First-principles data

crystal & symmetry & system & theory & remark & result \\
\hline
matteuccite (NaHSO$_4$·H$_2$O) & - & - & r²SCAN & signs depend on the cell's orientation & Pockels coefficient (r11) 0.91 pm/V; Pockels coefficient (r51) 0.80 pm/V; Pockels coefficient (r42) 0.52 pm/V; Pockels coefficient (r13) -0.27 pm/V \\
NaNi(SO$_4$)F·2H$_2$O & P2$_1$/m, No. 11 & - & r²SCAN+U & - & calculated least direct gap 4.92 eV \\
Sn$_2$ZnCdAs$_4$ & I$\bar{4}$, No. 82 & at a temperature of 300 K & r²SCAN+rVV10 & - & lattice thermal conductivity 10 W/(m K); isotopically pure lattice thermal conductivity 10 W/(m K); lattice thermal conductivity in 100 nm grains 3.8 W/(m K); lattice thermal diffusivity 6.8 mm²/s; isochoric heat capacity 1.49 MJ/(m³ K); heat capacity weighted anharmonic linewidth percent of frequency 1.3 \\
Y$_8$C$_3$O & R$\bar{3}$m, No. 166 & - & r²SCAN & - & plasma energy 2.7 eV; root mean square Fermi speed 0.35 ×10⁶ m/s; states of both spins at Fermi level 0.51 per eV per atom; electron phonon coupling lambda 0.28; transport electron phonon coupling 0.32; phonon energy below which half of the transport coupling lies 20 meV \\
CuAu-ordered CuInTe2 & P-4m2 & - & r²SCAN with spin–orbit coupling & The undoped crystal's own electrons and holes change the coefficient by 10 μV/K or more up to 10¹⁸ per cm³ at 300 K, up to 10¹⁹ at 600 K and up to 10²⁰ at 900 K, and the second set's often at heavier doping and lower temperature too. Those values, of which some even have their sign reversed, hang on the gap, and on giving electrons and holes the same relaxation time. r2SCAN usually makes a gap too narrow. HSE06 gives these bands a gap of 0.63 eV & undoped Seebeck coefficient (300 K) -254 μV/K; undoped Seebeck coefficient (600 K) -149 μV/K; undoped Seebeck coefficient (900 K) -116 μV/K \\
BaZnSiO4 & P63 & holes & r²SCAN with spin–orbit coupling & The holes are so heavy that they may hop rather than move in bands, which the calculation assumes & Seebeck coefficient at 600 K (doping 1e+18 per cm³) 836 μV/K; Seebeck coefficient at 600 K (doping 1e+19 per cm³) 638 μV/K; Seebeck coefficient at 600 K (doping 1e+20 per cm³) 440 μV/K; Seebeck coefficient at 600 K (doping 1e+21 per cm³) 246 μV/K \\
3R-MoTe2 & R3m & Te 3d core level, reference: NiTe2, in space group 164 & r²SCAN & - & binding energy from the valence band top 572.46 eV; binding energy shift -0.16 eV; initial state part of the shift -0.80 eV; screening part of the shift 0.64 eV \\
AlScBa$_2$S$_5$ & Cmc2$_1$, No. 36 & at a temperature of 300 K & r²SCAN+rVV10 & - & cubic forces at classical thermal displacements percent of harmonic 19; four phonon percent of heat carrying phonons scattering 7; tunnelling percent of conductivity 4 \\